Calculated properties

A (210)-oriented surface of cubic CeRh₂Au (Fm-3m, cubic) was studied in r2SCAN meta-GGA, where its workfunction equals 3.64 eV.
orthorhombic MgOsO₄ (Cmmm, orthorhombic) was studied in a learned potential, on slabs that it relaxed and DFT didn't, where its mean surface energy γ of the equilibrium morphology (slabs relaxed by ML force field, not by DFT) equals 1.146 J m-2, its Wulff area fraction of the main facet family from slabs relaxed with a machine-learning potential but not with DFT equals 37 %, its flatness of the Wulff construction from slabs optimized with a machine-learned interatomic potential and not with DFT equals 1.05, its equilibrium crystal shape (ECS) elongation from MLFF-relaxed slabs without DFT relaxation equals 1.22 and its ECS sphericity from MLFF-relaxed slabs without DFT relaxation equals 0.93.